compound  space group  system  theory  remark  result
K single atom on defective free-standing 1H-MoS2 monolayer with a four-atom vacancy (1 Mo + 3 neighbouring S) cut from the upper side  -  at the transition state for passing through  r2SCAN+rVV10  -  atom height above the monolayer mid-plane -0.41 Å; Bader charge on the K atom 0.72 e; m_Hirshfeld(K) 0.02 μB; spin moment of the whole cell (N↑ − N↓) 1 μB; minimum K–S separation 2.74 Å; minimum K–Mo separation 3.17 Å
a-InGaZnO4 obtained at a quenching rate of 3 K ps⁻¹  -  O atom (bonded to 1 In and 3 Zn at 1.97 to 2.12 Å), defect-free, quenched sample 1  r2SCAN with semicore states  such values missed their lab check; a learned potential made the glass  ¹⁷O C_Q 2.67 MHz
loss of neutral CH from C4H2⁻ to form CHCC⁻ in the gas phase  -  parent molecule: butadiyne  ωB97M-V//ωB97X-D3(BJ)  not checked against measurements; a ground state's spin is unsure; the ion is at best metastable  energy of dissociation at 0 K 6.43 eV
alpha-Ti  -  Sc substitutional (Sc_Ti)  RPBE  the same calculation in PBEsol missed its lab check  P_min, lowest principal value of the elastic dipole tensor Pij (P > 0 for expansion) 3.2 eV; median of the three elastic dipole tensor eigenvalues (positive when the crystal tends to expand) 4.1 eV; highest principal component of the elastic dipole tensor, P_max (positive for expansion of the host) 4.1 eV
CH* dissociation to C* and H* on the Co/Si termination of CoSi2(110)  -  -  rev-vdW-DF2  this method missed its lab check  reaction barrier measured from the adsorbed reactant 1.78 eV
GeAsSe  Pnna  I on Se's site  r2SCAN+rVV10 with HSE06 band edges  such peaks were too low in GaN; this method missed its lab check on levels  Eem (radiative h⁺ capture, initial charge -1) 1.20 eV
vacancy-compensated Be-doped Pca2₁ Hf0.5Zr0.5O2, Be on 6.25% of cation sites and vacancies on 3.12% of O sites  -  stress-free, one quasi-random Hf15Zr15Be2O62 cell  r2SCAN+rVV10  -  ⟨Z*⟩ of Be 2.01 e; ⟨Z*⟩ of Hf 5.17 e; ⟨Z*⟩ of Zr 5.27 e; ⟨Z*⟩ of O -2.59 e
V_O+2H complex in a-InGaZnO (In:Ga:Zn = 5:1:6)  -  -  HSE06 hybrid DFT  a learned potential made the glass; not checked against measurements  standard deviation of the per-H reaction energy for H uptake by the vacancy from H2 gas across sites, charge state 0 when empty, 0 when filled, EF at the conduction band minimum 0.20 eV; standard deviation of the per-H reaction energy for H uptake by the vacancy from H2 gas across sites, charge state +2 when empty, 0 when filled, EF at the conduction band minimum 0.17 eV
amorphous HfO2 with 6.7 OH per 100 Å² of surface  -  reaction O-H* + HfCp2Me2 → O-Hf(C5H5)Me2* + CpH (HfCp2Me2 = bis(cyclopentadienyl)dimethylhafnium) at a full inhibitor layer of (dimethylamino)trimethylsilane (bound by SiMe3(NMe2) + H* → SiC3H9* + C2H7N; 2.5 per nm²), 1.19 nm² cell, gas at 10 Pa  transition-state theory on rev-vdW-DF2//r2SCAN+rVV10  not checked against measurements; from a constrained structure, not a true saddle; one patch of a glass that a learned potential made; with estimated vibrations  log10 of the rate constant from the adsorbed state in s⁻¹ at 250 °C -11.9
decomposition of chemisorbed or physisorbed AlH(CH3)2 to surface-bound Al(CH3)2 and H on Al/Sc-terminated Al3Sc(111)  -  -  harmonic transition-state theory on rev-vdW-DF2  this method missed its lab check on barriers  decadic logarithm of the forward rate coefficient in s⁻¹ at 200 °C 12.8; decadic logarithm of the forward rate coefficient in s⁻¹ at 300 °C 12.8; decadic logarithm of the forward rate coefficient in s⁻¹ at 400 °C 12.8; log₁₀(k_−1/s⁻¹), reverse step, per site with θ = 1 for each reacting adsorbate, T = 300 °C 10.4; log10 of the fraction of gas-phase collisions with the surface that lead to reaction at 300 °C 0.0
bare Al(111) slab  -  surface Al atom (bonded to 9 Al, and to O of the adsorbate; 0.2 Å above the adsorbate-free surface's top heavy atom) beside the adsorbed product of the step MoO2Cl2 → MoO2Cl* + Cl*, coverage 0.91 per nm²  PBEsol ΔSCF on r2SCAN+rVV10 geometries  its lab check passed, but had no case like this; not fully relaxed in its magnetic state; the product may have lower forms  aluminum 2p3/2 electron binding energy below the Fermi level after calibration against a single experimental peak 72.85 eV; Al 2p3/2 chemical shift referenced to the substrate's own Al 2p3/2 line 0.20 eV
gas-phase oxidative addition Rh(EtCp) + Si2H6 → Rh(EtCp)(SiH3)2  -  -  ωB97X-D3(BJ)  a species has a lower, rearranged form  interatomic distance across the former Si–Si bond in the product 2.93 Å; Mayer index of the scissile Si–Si bond after cleavage, in the product 0.20; Rh-Si distance (shorter new bond in the product) 2.30 Å; Rh-Si Mayer bond order (shorter new bond in the product) 0.87; Rh-Si distance (longer new bond in the product) 2.32 Å; Rh-Si Mayer bond order (longer new bond in the product) 0.85